First-principles data

| compound | symmetry | method | result |
|---|---|---|---|
| Cl6CuKMn | C2 | r2SCAN+U+rVV10 | computed smallest direct band-gap energy Eg,dir 1.08 eV |
| Sn6TeSe5 | C2/m | r2SCAN+rVV10 | modulus of rigidity 27.7 GPa; modulus of elasticity in tension 70.7 GPa; Poisson's ratio σ 0.28; ρ_calc 6.20 g/cm^3; bulk modulus B 52.5 GPa; universal anisotropy factor AU 3.5 |
| Pt4Sb4Ti2Zr | I-42m | r2SCAN+SOC | r2SCAN+SOC band gap 0.91 eV |
| Cu2ScTe3 | C2/m | r2SCAN+rVV10 | ε″ (interband, 3 eV) 8.5; ε″ (interband, 5 eV) 7.6 |